Calculated properties

Calculations on Ga2AgNaTe4 [No. 82] with AK13 yield a hole effective mass (harmonic mean over directions) of 0.552 m₀. Calculations on Cu substituting for Ir in Ti4IrAu [P4/mmm] (1 in 4) with vdW-DF-C09 yield a density of electronic states g(E) within roughly 0.4 eV on either side of the Fermi level of 0.640 states/eV per atom. With r2SCAN, we obtain for Cu5Pt4Ni2W [No. 8] a ρ of 14.82 g/cm^3, a mean nearest-neighbour distance of 2.573 Å, a lattice constant a of 11.43 Å, a unit cell dimension b of 3.789 Å, a unit-cell parameter c of 7.243 Å and a lattice parameter β (conventional cell) of 90.36 deg. Calculations on Nb4SrBaO12 [No. 10] with HSE06 yield a theoretical band gap of 4.11 eV. In experiments on Ba0.5Sr0.5Nb2O6 (alloy, P4bm), the optical gap is 3.4 eV (indirect, with tail to 2.6 eV, photoelectrolysis quantum efficiency). Calculations on Hf replacing vanadium (next to 4 Ti and 4 V) in IrV2Ti [No. 216] (1 in every 16 substituted) with SevenNet-l3i5 (machine-learned potential) yield a substitution energy E_sub of 0.09 eV. Calculations on Al3Cu2Sc [No. 191] with PET-OMat-S (machine-learned potential) yield an E_f of -0.33 eV/atom. With v2-sregTM, we obtain for CoRuVMg [No. 216] (remark: doubtful: the average over energy may be far from the value at the Fermi level itself, and can even change the other way) a density of electronic states g(E) within roughly 0.4 eV on either side of the Fermi level of 0.482 states/eV per atom. Calculations on a neutral Al-on-Ti antisite in Ti2MnFePt2Al2 [P-4m2] (32-atom cell, from the pure elements) with HSE06 (remark: doubtful: it includes the strain energy of another functional's geometry) yield an energy of formation of 0.63 eV.